DFT results

PET-OMat-S (machine-learned potential) predicts that SiGe2N4 (P2_1/m) (+2% isotropic strain within the (010) plane) has a volume of 12.4 Å³/atom.

GGA-PBE predicts that HfV (P-6m2) has a net moment of 0.61 μB/atom.

GGA-PBEsol predicts that C15 HfZn2 (shear strain of +3% between the [001] and [110] directions) has a mean distance to the nearest neighbour of 2.679 Å, a shortest distance from Zn to its first shell of neighbours of 2.529 Å and a longest distance from Zn to its first shell of neighbours of 2.584 Å.

GGA-PBE predicts that SrPbTi2O6 (I4mm) (+1.5% [100] uniaxial strain) has an energy relative to the unstrained cell of 0.878 meV/atom and a uniaxial stress, positive in tension of 1.562 GPa.

GGA-PBE predicts that CuNdO2 (I4_1/amd) has a density of 6.697 g/cm³, a mean distance to the nearest neighbour of 2.290 Å, a lattice constant a of 4.454 Å, a lattice constant c of 11.99 Å and a mean distance from the Cu site to its 4 nearest neighbours of 2.290 Å.

r²SCAN predicts that BeGeCTe (I212121) (-0.8% uniaxial strain along [100]) has a longest distance from Te to its first shell of neighbours of 2.592 Å and a mean transverse strain of 0.271 %.

GFN1-xTB (tight binding) predicts that SnPbSi6 (R3m) has a volume of 24.6 Å³/atom.

GGA-PBE predicts that V3Pd12Cu8P6 (Fm-3m) has a largest spin moment on one atom of 2.490 μB.